Simulation summary

Calculations on Mg5Ga4Bi (P4/mmm) with DFT (r2SCAN) yield an absorption cross section per unit volume of a small sphere in water from 400 to 700 nm of 12 μm²/μm³ and an absorption cross section per unit volume of a small sphere in water from 700 to 1350 nm of 0.58 μm²/μm³.

Calculations on orthorhombic Ba2PtGa5 (Cmcm, No. 63) with DFT (r2SCAN) yield an absorption cross section per unit volume of a small sphere in water from 400 to 700 nm of 16 μm²/μm³ and an absorption cross section per unit volume of a small sphere in water from 700 to 1350 nm of 5.2 μm²/μm³.

Calculations on Pd2CuAl3 (P4/mmm) with DFT (r2SCAN) yield an absorption cross section per unit volume of a small sphere in water from 400 to 700 nm of 20 μm²/μm³ and an absorption cross section per unit volume of a small sphere in water from 700 to 1350 nm of 5.0 μm²/μm³.

With DFT (r2SCAN), we obtain for ScGe (Cmcm) an absorption cross section per unit volume of a small sphere in water from 400 to 700 nm of 14 μm²/μm³ and an absorption cross section per unit volume of a small sphere in water from 700 to 1350 nm of 7.2 μm²/μm³.

Calculations on rhombohedral Zr3Ag2Al7 (R-3m, No. 166) with DFT (r2SCAN) yield an absorption cross section per unit volume of a small sphere in water from 400 to 700 nm of 11 μm²/μm³ and an absorption cross section per unit volume of a small sphere in water from 700 to 1350 nm of 4.2 μm²/μm³.

With DFT (r2SCAN), we obtain for VWPd6 (P-6m2) an absorption cross section per unit volume of a small sphere in water from 400 to 700 nm of 9.0 μm²/μm³ and an absorption cross section per unit volume of a small sphere in water from 700 to 1350 nm of 3.1 μm²/μm³.

With DFT (r2SCAN), we obtain for monoclinic SrGaSn3 (C2/m, No. 12) an absorption cross section per unit volume of a small sphere in water from 400 to 700 nm of 11 μm²/μm³ and an absorption cross section per unit volume of a small sphere in water from 700 to 1350 nm of 3.2 μm²/μm³.

Calculations on hexagonal ScAgAl (P-6m2, No. 187) with DFT (r2SCAN) yield an absorption cross section per unit volume of a small sphere in water from 400 to 700 nm of 23 μm²/μm³ and an absorption cross section per unit volume of a small sphere in water from 700 to 1350 nm of 4.9 μm²/μm³.

Calculations on orthorhombic ScHfC (Pmmn, No. 59) with DFT (r2SCAN) yield an absorption cross section per unit volume of a small sphere in water from 400 to 700 nm of 22 μm²/μm³ and an absorption cross section per unit volume of a small sphere in water from 700 to 1350 nm of 7.0 μm²/μm³.

With DFT (r2SCAN), we obtain for tetragonal MnCuAu2 (I4/mmm, No. 139) an absorption cross section per unit volume of a small sphere in water from 400 to 700 nm of 18 μm²/μm³ and an absorption cross section per unit volume of a small sphere in water from 700 to 1350 nm of 4.2 μm²/μm³.

Calculations on hexagonal Sr3PtGa3Ge2 (P-62m, No. 189) with DFT (r2SCAN) yield an absorption cross section per unit volume of a small sphere in water from 400 to 700 nm of 17 μm²/μm³ and an absorption cross section per unit volume of a small sphere in water from 700 to 1350 nm of 3.7 μm²/μm³.

Calculations on rhombohedral Y8C3O (R-3m, No. 166) with r2SCAN+rVV10 yield an absorption cross section per unit volume of a small sphere in water from 400 to 700 nm of 21 μm²/μm³ and an absorption cross section per unit volume of a small sphere in water from 700 to 1350 nm of 9.7 μm²/μm³.

With DFT (r2SCAN), we obtain for tetragonal Sr2Pt3AuGa4 (P-4m2, No. 115) an absorption cross section per unit volume of a small sphere in water from 400 to 700 nm of 27 μm²/μm³ and an absorption cross section per unit volume of a small sphere in water from 700 to 1350 nm of 4.7 μm²/μm³.

Calculations on monoclinic Ni3Ir2B2 (C2/m, No. 12) with DFT (r2SCAN) yield an absorption cross section per unit volume of a small sphere in water from 400 to 700 nm of 17 μm²/μm³ and an absorption cross section per unit volume of a small sphere in water from 700 to 1350 nm of 4.2 μm²/μm³.

Calculations on orthorhombic VRh6Pt5 (Cmmm, No. 65) with DFT (r2SCAN) yield an absorption cross section per unit volume of a small sphere in water from 400 to 700 nm of 7.2 μm²/μm³ and an absorption cross section per unit volume of a small sphere in water from 700 to 1350 nm of 1.8 μm²/μm³.

With DFT (r2SCAN), we obtain for tetragonal Sr2AgGa4Sn3 (P-4m2, No. 115) an absorption cross section per unit volume of a small sphere in water from 400 to 700 nm of 13 μm²/μm³ and an absorption cross section per unit volume of a small sphere in water from 700 to 1350 nm of 4.3 μm²/μm³.

With DFT (r2SCAN), we obtain for cubic palladium disulfide an absorption cross section per unit volume of a small sphere in water from 400 to 700 nm of 20 μm²/μm³ and an absorption cross section per unit volume of a small sphere in water from 700 to 1350 nm of 18 μm²/μm³.

With r2SCAN+rVV10, we obtain for orthorhombic La3Sb2Se (Immm, No. 71) an absorption cross section per unit volume of a small sphere in water from 400 to 700 nm of 11 μm²/μm³ and an absorption cross section per unit volume of a small sphere in water from 700 to 1350 nm of 8.3 μm²/μm³.

With DFT (r2SCAN), we obtain for tetragonal La2YAg2 (P4/mbm, No. 127) an absorption cross section per unit volume of a small sphere in water from 400 to 700 nm of 31 μm²/μm³ and an absorption cross section per unit volume of a small sphere in water from 700 to 1350 nm of 5.0 μm²/μm³.

Calculations on monoclinic TaVWMo3 (P2_1/m, No. 11) with DFT (r2SCAN) yield an absorption cross section per unit volume of a small sphere in water from 400 to 700 nm of 11 μm²/μm³ and an absorption cross section per unit volume of a small sphere in water from 700 to 1350 nm of 3.9 μm²/μm³.

Calculations on tetragonal Li3Ba2HgSb4 (P-4m2, No. 115) with r2SCAN+rVV10 yield an absorption cross section per unit volume of a small sphere in water from 400 to 700 nm of 12 μm²/μm³ and an absorption cross section per unit volume of a small sphere in water from 700 to 1350 nm of 11 μm²/μm³.

With DFT (r2SCAN), we obtain for orthorhombic Ba2Pt3Zn5 (Ibam, No. 72) an absorption cross section per unit volume of a small sphere in water from 400 to 700 nm of 23 μm²/μm³ and an absorption cross section per unit volume of a small sphere in water from 700 to 1350 nm of 5.4 μm²/μm³.

With DFT (r2SCAN), we obtain for Rh4AuAl5 (P4/mmm) an absorption cross section per unit volume of a small sphere in water from 400 to 700 nm of 22 μm²/μm³ and an absorption cross section per unit volume of a small sphere in water from 700 to 1350 nm of 5.8 μm²/μm³.

Calculations on cubic TiCu4Au (F-43m, No. 216) with DFT (r2SCAN) yield an absorption cross section per unit volume of a small sphere in water from 400 to 700 nm of 13 μm²/μm³ and an absorption cross section per unit volume of a small sphere in water from 700 to 1350 nm of 4.8 μm²/μm³.

With DFT (r2SCAN), we obtain for tetragonal FePd2Pt (P4/mmm, No. 123) an absorption cross section per unit volume of a small sphere in water from 400 to 700 nm of 13 μm²/μm³ and an absorption cross section per unit volume of a small sphere in water from 700 to 1350 nm of 3.2 μm²/μm³.

Calculations on hexagonal Cr2GaC (chromium gallium carbide) (P6_3/mmc, No. 194) with DFT (r2SCAN) yield an absorption cross section per unit volume of a small sphere in water from 400 to 700 nm of 13 μm²/μm³ and an absorption cross section per unit volume of a small sphere in water from 700 to 1350 nm of 4.6 μm²/μm³.

Calculations on tetragonal Rh12IrPt3 (P4/mmm, No. 123) with DFT (r2SCAN) yield an absorption cross section per unit volume of a small sphere in water from 400 to 700 nm of 6.8 μm²/μm³ and an absorption cross section per unit volume of a small sphere in water from 700 to 1350 nm of 1.5 μm²/μm³.

With DFT (r2SCAN), we obtain for orthorhombic Y2CoPtAl4 (Amm2, No. 38) an absorption cross section per unit volume of a small sphere in water from 400 to 700 nm of 17 μm²/μm³ and an absorption cross section per unit volume of a small sphere in water from 700 to 1350 nm of 5.6 μm²/μm³.

Calculations on MoFe4Cu (F-43m) with DFT (r2SCAN) yield an absorption cross section per unit volume of a small sphere in water from 400 to 700 nm of 10 μm²/μm³ and an absorption cross section per unit volume of a small sphere in water from 700 to 1350 nm of 3.8 μm²/μm³.

Calculations on rhombohedral V3C2 (R-3c, No. 167) with DFT (r2SCAN) yield an absorption cross section per unit volume of a small sphere in water from 400 to 700 nm of 15 μm²/μm³ and an absorption cross section per unit volume of a small sphere in water from 700 to 1350 nm of 4.1 μm²/μm³.

With r2SCAN+rVV10, we obtain for ThTe2Cl2 (C2/m) an absorption cross section per unit volume of a small sphere in water from 400 to 700 nm of 18 μm²/μm³ and an absorption cross section per unit volume of a small sphere in water from 700 to 1350 nm of 3.8 μm²/μm³.

Calculations on tetragonal Ti4NbCo5 (P4/mmm, No. 123) with DFT (r2SCAN) yield an absorption cross section per unit volume of a small sphere in water from 400 to 700 nm of 8.0 μm²/μm³ and an absorption cross section per unit volume of a small sphere in water from 700 to 1350 nm of 5.6 μm²/μm³.